First-principles data

We ran LAK on r²SCAN geometries on an H atom (neighbours Zn at 1.65 Å (which has 3 O), Zn at 1.89 Å (4 O); nearest O at 2.58 and 2.71 Å) at an O vacancy holding one H (charge -1; as H on metal; the missing O was bonded to 2 Ga and 2 Zn; nearest metals Ga at 1.6 Å, Zn at 1.7 Å, Zn at 2.0 Å, Ga at 2.5 Å and Zn at 3.4 Å) in amorphous InGaZnO4 quenched at 3 K/ps (remark: such values missed their lab check, which had only other elements; a learned potential made the glass; it may ionize in a larger cell; metals trap two of the electrons, and in HSE06 such forms are almost never as stable as charge +1) and found that its ²H quadrupolar coupling constant (C_Q) is 0.066 MHz and its quadrupolar asymmetry parameter ηQ is 0.11.

When the aqueous cleavage of the Si-H bond of Si(SiH3)3-H (a cluster model of silicon) by HF2⁻ (4 further explicit waters, etchant at 1 mol/L, an alternative to the lowest path found, direct path with no adduct) is calculated with ωB97M-V/SMD//B3LYP-D4 (remark: this method missed its lab check), the ΔG‡ at 25 °C (maximum rise in G from the reactants or any prior minimum) is 88.9 kJ/mol.